Relaxed structures from a DFT study of these cases:
- tetrakis(dimethylamido)hafnium adsorbed on hydroxylated hexagonal La2O3(0001), with 10.0 OH per nm²
- the reaction O-H* + Hf(NMe2)4 → O-Hf(NMe2)3* + HNMe2 (Hf(NMe2)4 = tetrakis(dimethylamido)hafnium) on hydroxylated hexagonal La2O3(0001), with 10.0 OH per nm²
- the reaction Hf(NMe2)4 → Hf(NMe2)3* + NMe2* (Hf(NMe2)4 = tetrakis(dimethylamido)hafnium) on hydroxylated hexagonal La2O3(0001), with 10.0 OH per nm²

They can include metastable forms and reference structures, such as a clean host or a free molecule. Learned potentials proposed many of the starting structures, and made any amorphous part.

A slab (H12La36O60), relaxed in r2SCAN+rVV10 with the first 45 atoms held:
108
Lattice="11.7859 0 0 -5.893 10.2069 0 0 0 35" pbc="T T F"
O 1.963 1.134 6
O 5.892 1.134 6
O 9.82 1.134 6
O -0.001 4.536 6
O 3.927 4.536 6
O 7.856 4.536 6
O -1.966 7.938 6
O 1.963 7.938 6
O 5.892 7.938 6
La -0.001 2.267 6.603
La 3.928 2.267 6.603
La 7.856 2.267 6.603
La -1.965 5.67 6.603
La 1.963 5.67 6.603
La 5.892 5.67 6.603
La -3.93 9.072 6.603
La -0.001 9.072 6.603
La 3.928 9.072 6.603
O 3.926 0 8.106
O 7.855 0 8.106
O 11.784 0 8.106
O 1.962 3.402 8.106
O 5.891 3.402 8.106
O 9.82 3.402 8.106
O -0.002 6.805 8.106
O 3.926 6.805 8.106
O 7.855 6.805 8.106
La 1.96 1.131 9.585
La 5.888 1.131 9.585
La 9.817 1.131 9.585
La -0.005 4.533 9.585
La 3.924 4.533 9.585
La 7.853 4.533 9.585
La -1.969 7.936 9.585
La 1.96 7.936 9.585
La 5.888 7.936 9.585
O -0.004 2.265 10.241
O 3.924 2.265 10.241
O 7.853 2.265 10.241
O -1.968 5.668 10.241
O 1.96 5.668 10.241
O 5.889 5.668 10.241
O -3.933 9.07 10.241
O -0.004 9.07 10.241
O 3.924 9.07 10.241
O 5.898 1.048 12.011
O 1.887 1.18 12.046
O 9.886 1.157 12.04
O 5.892 7.936 11.963
O 3.998 4.574 12.08
O 7.806 4.569 12.109
O -1.952 7.906 12.129
O 1.904 7.879 12.121
O -0.007 4.561 12.258
La 3.926 2.222 12.685
La 7.872 2.212 12.678
La 5.89 5.783 12.735
La -3.996 9.113 12.746
La -0.01 9.073 12.66
La 3.95 9.072 12.746
La -0.009 2.25 12.797
La -2.05 5.644 12.751
La 2.058 5.633 12.752
O 5.933 2.777 14.209
O 9.297 3.172 14.329
O 2.607 3.265 14.346
O 4.033 7.133 14.303
O -4.052 7.299 14.324
O 5.733 9.86 14.25
O 8.14 0.132 14.41
O 3.634 0.253 14.395
H 5.902 3.651 14.675
O -0.059 8.664 14.993
O -1.751 5.795 15.141
O 1.656 5.853 15.125
O 5.938 5.19 15.232
O 0.099 2.354 15.332
La 9.859 1.277 15.698
La 5.877 7.828 15.743
La 5.882 0.775 15.759
La 3.719 4.73 15.814
La 2.161 1.423 15.862
La 8.094 4.566 15.864
La -2.119 7.989 15.896
La 1.981 8.012 15.922
La -0.007 4.622 16.159
O 7.627 2.238 16.713
O 4.386 2.511 16.73
O -4.355 9.448 16.791
O 4.068 9.394 16.899
O 7.879 6.596 17.235
O 3.853 6.662 17.323
O -0.08 6.876 17.28
O -1.847 3.534 17.398
O 1.901 3.627 17.388
O -1.695 9.918 17.392
H 4.278 2.238 17.648
H -3.848 9.393 17.61
O 1.108 9.656 17.561
H 7.758 2.229 17.665
H 4.07 8.892 17.72
H -0.963 9.771 18.008
H 1.863 10.076 17.981
H 0.026 7.345 18.113
H 7.884 6.719 18.187
H 2.142 3.611 18.317
H 3.802 6.551 18.276
H -1.915 3.475 18.354

A slab (C6H29HfLa36N3O60), relaxed in r2SCAN+rVV10 with the first 45 atoms held:
135
Lattice="11.7859 0 0 -5.893 10.2069 0 0 0 35" pbc="T T F"
O 1.963 1.134 6
O 5.892 1.134 6
O 9.82 1.134 6
O -0.001 4.536 6
O 3.927 4.536 6
O 7.856 4.536 6
O -1.966 7.938 6
O 1.963 7.938 6
O 5.892 7.938 6
La -0.001 2.267 6.603
La 3.928 2.267 6.603
La 7.856 2.267 6.603
La -1.965 5.67 6.603
La 1.963 5.67 6.603
La 5.892 5.67 6.603
La -3.93 9.072 6.603
La -0.001 9.072 6.603
La 3.928 9.072 6.603
O 3.926 0 8.106
O 7.855 0 8.106
O 11.784 0 8.106
O 1.962 3.402 8.106
O 5.891 3.402 8.106
O 9.82 3.402 8.106
O -0.002 6.805 8.106
O 3.926 6.805 8.106
O 7.855 6.805 8.106
La 1.96 1.131 9.585
La 5.888 1.131 9.585
La 9.817 1.131 9.585
La -0.005 4.533 9.585
La 3.924 4.533 9.585
La 7.853 4.533 9.585
La -1.969 7.936 9.585
La 1.96 7.936 9.585
La 5.888 7.936 9.585
O -0.004 2.265 10.241
O 3.924 2.265 10.241
O 7.853 2.265 10.241
O -1.968 5.668 10.241
O 1.96 5.668 10.241
O 5.889 5.668 10.241
O -3.933 9.07 10.241
O -0.004 9.07 10.241
O 3.924 9.07 10.241
O 5.891 7.927 11.946
O 5.911 1.055 12.017
O 1.902 1.195 12.039
O 9.878 1.161 12.023
O 4.005 4.565 12.081
O 7.796 4.553 12.111
O -1.959 7.932 12.133
O 1.874 7.867 12.142
O 0.002 4.548 12.286
La 3.937 2.221 12.714
La 7.884 2.224 12.687
La -2.055 5.652 12.732
La 5.895 5.779 12.746
La -4.016 9.13 12.731
La -0.023 9.086 12.69
La 3.947 9.061 12.686
La -0.005 2.232 12.793
La 2.063 5.616 12.759
O 5.651 9.897 14.171
O 5.983 2.734 14.272
O 9.411 3.176 14.327
O 4.007 7.117 14.281
O -4.102 7.325 14.275
O 8.16 0.057 14.371
O 3.639 0.265 14.416
O 2.599 3.297 14.358
H 5.906 3.617 14.719
O -1.763 5.882 15.042
O -0.062 8.675 15.071
O 5.919 5.187 15.244
O 1.592 5.909 15.153
O 0.142 2.282 15.397
La 9.948 1.139 15.596
La 5.879 7.761 15.756
La -2.205 8.036 15.843
La 2.098 8.068 15.754
La 5.932 0.768 15.875
La 8.132 4.556 15.902
La 3.689 4.762 15.858
La 2.248 1.458 15.966
La -0.078 4.546 15.99
O 7.87 2.147 16.748
O -4.456 9.497 16.694
O 4.495 2.596 16.769
O 4.112 9.368 16.881
O 7.812 6.708 17.127
O 1.923 3.695 17.343
O 3.821 6.716 17.316
O -1.786 10.04 17.32
O -1.909 4.345 17.524
O 1.126 9.464 17.53
O -0.627 6.75 17.65
H -4.116 9.297 17.575
H 7.962 2.145 17.707
H 4.308 2.483 17.708
H 4.056 8.821 17.672
H -0.084 7.472 17.999
H 7.929 6.443 18.066
H 1.79 9.802 18.138
H 1.598 3.812 18.246
H -1.341 9.888 18.161
H 3.753 6.563 18.263
H -1.177 2.411 18.834
H 6.518 4.671 18.903
H 7.921 3.582 19.046
Hf -1.467 5.471 19.134
H 0.508 2.037 19.264
C 7.393 4.406 19.533
H -0.085 8.662 19.459
C -0.411 2.554 19.6
N 8.289 5.524 19.735
N -0.181 3.969 19.821
H 6.699 6.887 20.053
H -0.737 2.036 20.516
H 1.805 3.653 20.49
H 6.987 4.023 20.481
C 7.633 6.543 20.531
N -0.88 6.993 20.471
C -0.348 8.328 20.466
H -3.5 7.407 20.654
C 0.871 4.151 20.805
H 1.083 5.211 20.945
H -1.061 9.061 20.888
H 0.569 8.412 21.076
H 7.355 6.175 21.531
H 0.61 3.72 21.784
C -1.138 6.581 21.84
H -1.563 5.57 21.878
H -1.85 7.251 22.349
H -0.219 6.567 22.448

A slab (C6H29HfLa36N3O60), relaxed in r2SCAN+rVV10 with the first 45 atoms held:
135
Lattice="11.7859 0 0 -5.893 10.2069 0 0 0 35" pbc="T T F"
O 1.963 1.134 6
O 5.892 1.134 6
O 9.82 1.134 6
O -0.001 4.536 6
O 3.927 4.536 6
O 7.856 4.536 6
O -1.966 7.938 6
O 1.963 7.938 6
O 5.892 7.938 6
La -0.001 2.267 6.603
La 3.928 2.267 6.603
La 7.856 2.267 6.603
La -1.965 5.67 6.603
La 1.963 5.67 6.603
La 5.892 5.67 6.603
La -3.93 9.072 6.603
La -0.001 9.072 6.603
La 3.928 9.072 6.603
O 3.926 0 8.106
O 7.855 0 8.106
O 11.784 0 8.106
O 1.962 3.402 8.106
O 5.891 3.402 8.106
O 9.82 3.402 8.106
O -0.002 6.805 8.106
O 3.926 6.805 8.106
O 7.855 6.805 8.106
La 1.96 1.131 9.585
La 5.888 1.131 9.585
La 9.817 1.131 9.585
La -0.005 4.533 9.585
La 3.924 4.533 9.585
La 7.853 4.533 9.585
La -1.969 7.936 9.585
La 1.96 7.936 9.585
La 5.888 7.936 9.585
O -0.004 2.265 10.241
O 3.924 2.265 10.241
O 7.853 2.265 10.241
O -1.968 5.668 10.241
O 1.96 5.668 10.241
O 5.889 5.668 10.241
O -3.933 9.07 10.241
O -0.004 9.07 10.241
O 3.924 9.07 10.241
O 5.891 7.927 11.945
O 5.911 1.056 12.016
O 1.901 1.196 12.039
O 9.877 1.161 12.023
O 4.006 4.564 12.083
O 7.797 4.553 12.11
O -1.959 7.932 12.134
O 1.873 7.866 12.142
O 0.002 4.548 12.281
La 3.938 2.22 12.714
La 7.884 2.224 12.688
La -2.054 5.651 12.733
La 5.896 5.779 12.748
La -4.017 9.13 12.73
La -0.023 9.087 12.689
La 3.947 9.06 12.685
La -0.005 2.232 12.792
La 2.063 5.616 12.759
O 5.649 9.901 14.168
O 5.981 2.729 14.273
O 9.405 3.174 14.333
O 4.006 7.111 14.276
O -4.104 7.326 14.272
O 8.161 0.055 14.37
O 3.639 0.264 14.417
O 2.599 3.294 14.36
H 5.908 3.612 14.721
O -1.761 5.883 15.043
O -0.062 8.679 15.07
O 5.923 5.184 15.245
O 1.589 5.908 15.151
O 0.14 2.287 15.404
La 9.95 1.136 15.596
La 5.878 7.76 15.756
La -2.207 8.041 15.836
La 2.096 8.067 15.75
La 5.932 0.767 15.881
La 8.135 4.557 15.908
La 3.691 4.763 15.854
La 2.247 1.46 15.967
La -0.078 4.549 16.004
O -4.465 9.502 16.689
O 7.874 2.147 16.756
O 4.497 2.599 16.772
O 4.111 9.361 16.878
O 7.811 6.717 17.121
O 1.926 3.698 17.346
O 3.821 6.713 17.317
O -1.798 10.045 17.318
O -1.91 4.369 17.536
O 1.127 9.458 17.529
O -0.619 6.773 17.648
H -4.123 9.302 17.568
H 7.964 2.14 17.714
H 4.309 2.488 17.711
H 4.051 8.804 17.661
H -0.078 7.501 17.989
H 7.932 6.454 18.061
H 1.788 9.793 18.142
H -1.391 9.892 18.177
H 1.619 3.819 18.254
H 3.754 6.553 18.262
H -1.197 2.451 18.894
H 6.506 4.707 18.924
H 7.909 3.619 19.069
Hf -1.47 5.51 19.137
H 0.495 2.081 19.292
H -0.117 8.718 19.454
C -0.416 2.602 19.642
C 7.385 4.448 19.55
N 8.283 5.569 19.731
N -0.183 4.019 19.843
H 6.692 6.939 20.005
H 1.809 3.717 20.502
H 6.985 4.077 20.506
C 7.624 6.609 20.497
N -0.901 7.045 20.467
C -0.394 8.39 20.46
H -0.723 2.095 20.571
H -3.509 7.477 20.597
C 0.875 4.215 20.817
H 1.084 5.277 20.945
H -1.128 9.114 20.861
H 0.509 8.496 21.087
H 7.344 6.271 21.507
H 0.621 3.793 21.803
C -1.167 6.636 21.834
H -1.574 5.617 21.873
H -1.899 7.293 22.332
H -0.255 6.643 22.453

A slab (H12La36O60), relaxed in r2SCAN+rVV10 with the first 45 atoms held:
108
Lattice="11.7859 0 0 -5.893 10.2069 0 0 0 35" pbc="T T F"
O 1.963 1.134 6
O 5.892 1.134 6
O 9.82 1.134 6
O -0.001 4.536 6
O 3.927 4.536 6
O 7.856 4.536 6
O -1.966 7.938 6
O 1.963 7.938 6
O 5.892 7.938 6
La -0.001 2.267 6.603
La 3.928 2.267 6.603
La 7.856 2.267 6.603
La -1.965 5.67 6.603
La 1.963 5.67 6.603
La 5.892 5.67 6.603
La -3.93 9.072 6.603
La -0.001 9.072 6.603
La 3.928 9.072 6.603
O 3.926 0 8.106
O 7.855 0 8.106
O 11.784 0 8.106
O 1.962 3.402 8.106
O 5.891 3.402 8.106
O 9.82 3.402 8.106
O -0.002 6.805 8.106
O 3.926 6.805 8.106
O 7.855 6.805 8.106
La 1.96 1.131 9.585
La 5.888 1.131 9.585
La 9.817 1.131 9.585
La -0.005 4.533 9.585
La 3.924 4.533 9.585
La 7.853 4.533 9.585
La -1.969 7.936 9.585
La 1.96 7.936 9.585
La 5.888 7.936 9.585
O -0.004 2.265 10.241
O 3.924 2.265 10.241
O 7.853 2.265 10.241
O -1.968 5.668 10.241
O 1.96 5.668 10.241
O 5.889 5.668 10.241
O -3.933 9.07 10.241
O -0.004 9.07 10.241
O 3.924 9.07 10.241
O 5.88 1.048 12.011
O 1.891 1.158 12.039
O 9.889 1.181 12.046
O 5.886 7.935 11.962
O 3.974 4.57 12.108
O 7.782 4.574 12.082
O -1.916 7.88 12.123
O 1.942 7.904 12.13
O -0.003 4.561 12.255
La 3.906 2.212 12.677
La 7.85 2.221 12.684
La 2.041 5.644 12.749
La 5.887 5.784 12.737
La -3.964 9.075 12.747
La 0.002 9.072 12.66
La 3.988 9.113 12.748
La 0.001 2.248 12.797
La -2.065 5.633 12.753
O 5.848 2.776 14.21
O 6.017 9.867 14.24
O 2.485 3.175 14.325
O 9.175 3.258 14.344
O -4.043 7.15 14.31
O 4.045 7.282 14.32
O 3.632 0.139 14.413
O 8.144 0.24 14.393
H 5.88 3.65 14.676
O 0.04 8.664 14.993
O -1.673 5.849 15.129
O 1.734 5.799 15.137
O 5.849 5.189 15.234
O -0.096 2.36 15.331
La 1.931 1.292 15.707
La 5.895 7.828 15.746
La 5.895 0.773 15.76
La 9.633 1.418 15.847
La 8.062 4.719 15.824
La 3.685 4.577 15.854
La -2.003 8.014 15.916
La 2.103 7.992 15.893
La -0.002 4.628 16.167
O 4.163 2.253 16.711
O 7.409 2.492 16.73
O 4.33 9.441 16.791
O -4.093 9.398 16.891
O 3.892 6.591 17.234
O 7.921 6.661 17.321
O 0.072 6.879 17.281
O 1.84 3.532 17.393
O -1.904 3.621 17.389
O 1.664 9.905 17.401
H 7.52 2.193 17.639
H 3.825 9.391 17.612
O -1.137 9.66 17.558
H 4.042 2.243 17.665
H -4.088 8.911 17.72
H 0.925 9.749 18.006
H -1.887 10.08 17.987
H -0.037 7.349 18.112
H 3.877 6.708 18.187
H 1.941 3.481 18.346
H 9.632 3.584 18.315
H 7.975 6.558 18.275

A slab (C8H36HfLa36N4O60), relaxed in r2SCAN+rVV10 with the first 45 atoms held:
145
Lattice="11.7859 0 0 -5.893 10.2069 0 0 0 35" pbc="T T F"
O 1.963 1.134 6
O 5.892 1.134 6
O 9.82 1.134 6
O -0.001 4.536 6
O 3.927 4.536 6
O 7.856 4.536 6
O -1.966 7.938 6
O 1.963 7.938 6
O 5.892 7.938 6
La -0.001 2.267 6.603
La 3.928 2.267 6.603
La 7.856 2.267 6.603
La -1.965 5.67 6.603
La 1.963 5.67 6.603
La 5.892 5.67 6.603
La -3.93 9.072 6.603
La -0.001 9.072 6.603
La 3.928 9.072 6.603
O 3.926 0 8.106
O 7.855 0 8.106
O 11.784 0 8.106
O 1.962 3.402 8.106
O 5.891 3.402 8.106
O 9.82 3.402 8.106
O -0.002 6.805 8.106
O 3.926 6.805 8.106
O 7.855 6.805 8.106
La 1.96 1.131 9.585
La 5.888 1.131 9.585
La 9.817 1.131 9.585
La -0.005 4.533 9.585
La 3.924 4.533 9.585
La 7.853 4.533 9.585
La -1.969 7.936 9.585
La 1.96 7.936 9.585
La 5.888 7.936 9.585
O -0.004 2.265 10.241
O 3.924 2.265 10.241
O 7.853 2.265 10.241
O -1.968 5.668 10.241
O 1.96 5.668 10.241
O 5.889 5.668 10.241
O -3.933 9.07 10.241
O -0.004 9.07 10.241
O 3.924 9.07 10.241
O 5.887 7.962 11.941
O 5.866 1.019 12.007
O 1.928 1.205 11.994
O 9.853 1.171 12.037
O 7.77 4.55 12.079
O 3.99 4.563 12.085
O -1.912 7.874 12.18
O 1.944 7.9 12.19
O -0.007 4.57 12.262
La 3.927 2.227 12.663
La 7.824 2.201 12.704
La -2.079 5.593 12.744
La -3.984 9.136 12.703
La 0.008 9.059 12.702
La 4.026 9.123 12.709
La -0.002 2.212 12.791
La 2.056 5.61 12.766
La 5.884 5.806 12.754
O -5.766 10.154 14.026
O 4.105 7.119 14.19
O 5.849 2.681 14.281
O 2.51 3.233 14.303
O -4.133 7.262 14.262
O 3.624 0.173 14.424
O 7.985 0.159 14.414
O 9.096 3.186 14.393
H 5.856 3.583 14.699
O -1.805 5.769 15.116
O -0.072 8.565 15.127
O 1.7 5.855 15.204
O 5.874 5.111 15.252
O -0.066 2.492 15.365
La 1.925 1.393 15.687
La -2.262 7.954 15.733
La 2.322 8.088 15.666
La 5.803 0.716 15.784
La 9.752 1.324 15.842
La 5.853 7.76 15.82
La 3.673 4.61 15.879
La 8.022 4.541 15.958
La -0.051 4.697 16.201
O 4.18 9.297 16.324
O 4.183 2.302 16.714
O 7.519 2.14 16.874
H 0.322 8.584 16.877
O -4.307 9.505 16.933
O 3.951 6.587 17.21
O 7.795 6.665 17.212
O 1.821 3.585 17.376
O -1.951 3.793 17.483
O -1.6 9.701 17.533
O 0.896 8.932 17.6
H -2.55 9.867 17.629
H 4.1 2.194 17.668
O -0.834 6.823 17.656
H 7.566 2.078 17.834
H -4.372 9.117 17.813
H -1.528 6.278 18.053
H 3.839 6.927 18.102
H -3.638 6.975 18.067
H 4.56 10.092 18.141
H 9.764 3.341 18.326
H 1.989 3.531 18.321
N 10.277 0.791 18.583
H 0.535 1.259 18.593
H 1.695 6.483 18.756
H 8.304 0.175 18.965
Hf -0.598 8.53 19.111
H 3.858 1.129 19.343
C -0.319 1.272 19.273
C 9.134 0.666 19.479
H -0.467 2.306 19.601
N -2.565 7.838 19.706
H -3.481 9.735 19.746
H 8.807 1.66 19.807
C 1.541 6.367 19.832
H 5.199 2.158 19.9
H -4.614 8.377 19.925
H 1.224 5.32 20.008
H -1.941 5.85 20.036
C 4.605 1.253 20.132
H 8.084 6.072 20.082
H -0.067 0.671 20.159
C -3.594 8.735 20.177
N 5.432 0.076 20.254
C -2.734 6.541 20.338
H 2.521 6.481 20.331
N 0.567 7.31 20.313
H 9.363 0.09 20.387
H 4.058 1.475 21.064
H 6.931 1.191 21.252
H -3.585 8.865 21.274
C 6.344 0.265 21.366
H -2.702 6.603 21.439
H 1.15 9.64 21.439
C 0.331 7.141 21.729
H 0.002 6.116 21.968
H -0.448 7.826 22.077
H 5.811 0.353 22.327
H 1.235 7.334 22.33
